Computed values

Compound; System; Method; Remark; Reaction energy (each species adsorbed separately) [eV]
the reaction Ni(CH2CHCH)* → Ni* + CH2CHCH* on Ni-terminated δ-Ni2Si(100) (axes b < a < c); -; RPBE//rev-vdW-DF2; this method puts whole depositions too far uphill; 0.03
scission of surface-bound Al(CH2CHCH2)(CH3) into surface-bound Al(CH2CHCH2) and CH3 on the Al/Co termination of CoAl(110); -; r2SCAN+rVV10//rev-vdW-DF2; "this method puts whole depositions too far uphill; the slab's lower magnetic state isn't used"; -0.02
reaction AlH2(N(CH3)3)* → AlH2* + N(CH3)3* on Al-terminated θ-CuAl2(001); -; rev-vdW-DF2; this method puts whole depositions too far uphill; 0.05
reaction acac* → CH3C(CH)O* + CH3CO* on Ir(111); acac: acetylacetonate; rev-vdW-DF2; not checked against measurements; -0.71